## amorphous SiO2 with 4.1 OH per nm², reaction OH* + aniline → NHPh* + H2O, 1.45 nm² cell
ωB97M-V//r²SCAN+rVV10 results
remark: r2SCAN+rVV10 missed its lab check on barriers; one patch of a glass that a learned potential made; the slab has a lower form
activation energy from the adsorbed state: 1.94 eV
ETS − E(separated reactants): 0.77 eV

## uncovered Co(0001) surface, reaction MoF6 → MoF5* + F* (dissociative adsorption), 0.84 nm² cell
r²SCAN+rVV10 results
remark: this method missed its lab check on barriers; a higher saddle may lie on the way; the saddle covers only a later part of the step
activation energy from the start of the reaction path: 0.03 eV
saddle-point energy relative to the separated reactants: -1.83 eV
ΔE‡_rev: 0.21 eV
energetic span of the reaction path (largest rise from any state to a later one): 0.03 eV

## Si(100)-(2×1) surface with every surface dimer terminated by one H per atom, etch step (*Si)SiF3 + HCl(g) → *SiH + SiClF3(g) (HCl breaking the last Si-Si back bond; once the site has reacted with 2 HF), 1.18 nm² cell
HSE06-D3(BJ)//r²SCAN+rVV10 results
remark: r2SCAN+rVV10 missed its lab check on barriers; a lower path may exist; other bonds change too
activation barrier relative to the adsorbed state: 1.91 eV
transition-state energy vs. reactants at infinite separation: 1.70 eV
barrier for the reverse step, starting from the adsorbed products: 2.00 eV

## hydrogen-passivated Si0.5Ge0.5(100)-2×1 surface with a single H bonded to every dimer atom, etch step (*Ge)(*GeH)(*Si)SiF + HF(g) + H2O(g) → (*GeH)(*Si)SiF2 + *GeH + H2O(g) (HF breaking the Si-Ge back bond, with H2O as the proton's relay), at the Si that starts bonded to F at 1.61, Si at 2.36, Ge at 2.39 and Ge at 2.46 Å, whose 2.39 Å bond breaks, 1.22 nm² cell
HSE06-D3(BJ)//r²SCAN+rVV10 results
remark: r2SCAN+rVV10 missed its lab check on barriers; a higher saddle may lie on the way; one random arrangement of the alloy; the saddle covers only a later part of the step
activation barrier relative to the adsorbed reactants: 1.24 eV
relative TS energy (separated reactants = 0): 0.42 eV

## amorphous HfO2 film surface with an areal OH density of 6.7/nm², reaction O-[C6H11]* + Ru(EtCp)2 → O-Ru(EtCp)* + [C6H11]EtCp (Ru(EtCp)2 = bis(ethylcyclopentadienyl)ruthenium) at a full inhibitor layer of 3-hexyne (bound by hexyne + H* → C6H11*; 2.5 per nm²), less one molecule per cell,, 1.19 nm² cell
ωB97M-V//r²SCAN+rVV10 results
remark: not checked against measurements; crowded by its periodic images; one patch of a glass that a learned potential made
activation energy from the adsorbed state: 3.92 eV

## amorphous Si3N4 with 4.3 NH2 and 4.3 NH per nm², etch step (*N)2SiF2 + HF(g) → (*N)SiF3 + *NH (HF breaking the Si-N back bond, with a neighbouring group of the surface as the proton's relay; once the site has reacted with 1 HF; the site also has a dative bond to *NH), at the Si that starts bonded to F at 1.64, F at 1.68, N at 1.86, N at 1.96 and N at 1.97 Å, whose 1.86 Å bond breaks, 1.16 nm² cell
HSE06-D3(BJ)//r²SCAN+rVV10 results
remark: r2SCAN+rVV10 missed its lab check on barriers; its edge-sharing tetrahedra may be unusually reactive; one patch of a glass that a learned potential made; one site of one small amorphous model; the surface is metastable, as it has a lower form
activation barrier relative to the adsorbed reactants: 1.26 eV
relative TS energy (separated reactants = 0): 0.41 eV

## fluorinated β-Ga2O3(010), with 11.6 F per nm², ligand transfer F* + GeCl4 → Cl* + GeFCl3, which hands Cl to a top Ga atom (originally bonded to 3 F and 2 O), 1.37 nm² cell
rev-vdW-DF2//r²SCAN+rVV10 results
remark: r2SCAN+rVV10 missed its lab check on barriers; the surface is metastable, as it has a lower form
activation barrier relative to the adsorbed state: 0.47 eV
transition-state energy vs. reactants at infinite separation: -0.14 eV
barrier for the reverse step, starting from the adsorbed products: 0.21 eV

## hybrid organosilica glass (SiCOH) with CH2 substituted for one in four bridging oxygens (simulation cell Si32C16O48H32), reaction Si-C + H2O → Si-OH + H-C of one molecule with one Si-C bond, at the bond with the lowest transition state found
r²SCAN on r²SCAN+rVV10 geometries results
remark: barely checked against measurements; the glass is a bond-switching model; probably about 0.2 eV too low, to judge by coupled cluster on molecules
energy barrier relative to the most stable pre-reaction complex at the bond: 2.02 eV